Simulation summary

HSE06 run on alpha-GeTe in R3m, -1.6% biaxial strain in the (0001) plane finished: computed band-gap energy = 0.41 eV; vs lab value: unstrained GeTe (R3m): optical gap = 0.8 eV (crystalline, approximate absorption edge, probably Burstein-shifted above the true gap)
HSE03 run on Mg3 Se1 Te2 in P-6m2 finished: computed band-gap energy = 0.91 eV
PBEsol run on ordered Mg0.25Cd0.5Zn0.25O in Pm finished: computed band-gap energy = 0.48 eV
r2SCAN run on WMoN in Imma, +4.5% shear strain between [100] and [001] finished: computed band-gap energy = 0.00 eV
PBEsol run on ordered Al0.5In0.5As in P-3m1 finished: computed band-gap energy = 0.00 eV
PBE run on YAl2InN4 in Cmmm finished: computed band-gap energy = 0.77 eV
r2SCAN run on Al2YN3 in Immm finished: computed band-gap energy = 1.78 eV
HSE06@PBE run on Al1 In2 N3 in Cmc21 finished: computed band-gap energy = 1.74 eV